Task: estimate the r²SCAN+rVV10 result for tetragonal B2AsP (I-42d).
Answer: calculated band gap 1.32 eV

Task: estimate the DFT-r2SCAN result for Pb2SnO6 (P42/mnm).
Answer: energy of formation -1.26 eV/atom